* Ni$_2$SbTe$_2$ [P6$_3$/mmc, no. 194]: r2SCAN K$_0$ 38 GPa
* Ba7Ta8O24 [Pm-3m]: r2SCAN K$_0$ 200 GPa
* V$_2$Te [Pmmn, no. 59]: r2SCAN K$_0$ 74 GPa
* TaCo$_4$Al$_3$ [I4/mmm, no. 139]: r2SCAN K$_0$ 197 GPa
* ordered Sn$_{0.5}$Ge$_{0.5}$I$_2$ [P2/m, no. 10]: r2SCAN K$_0$ 10 GPa
* Ni$_2$Pt$_3$ [P$\bar{1}$, no. 2]: r2SCAN K$_0$ 229 GPa
* MnFeVSb$_2$(PO$_4$)$_6$ [R3, no. 146]: r2SCAN+U K$_0$ 73 GPa
* ZnMoTeO6 [P21212]: r2SCAN+rVV10 K$_0$ 71 GPa
* Tl$_2$Ta$_3$HS$_6$ [P6$_3$/mcm, no. 193]: r2SCAN+rVV10 K$_0$ 64 GPa
* KUO$_3$ [Pm$\bar{3}$m, no. 221]: r2SCAN K$_0$ 145 GPa
* Tl$_2$WO$_6$ [P4$_2$/mnm, no. 136]: r2SCAN K$_0$ 161 GPa
* SrFe2Ge2 [C2/m]: r2SCAN K$_0$ 68 GPa
* Be$_3$ZnPo$_4$ [P$\bar{4}$3m, no. 215]: r2SCAN K$_0$ 48 GPa
* LuMg$_2$ [Fd$\bar{3}$m, no. 227]: r2SCAN K$_0$ 48 GPa
* sarcopside-type nickel phosphate: r2SCAN+U K$_0$ 113 GPa
* Co$_2$CuTe [P$\bar{3}$m1, no. 164]: r2SCAN K$_0$ 43 GPa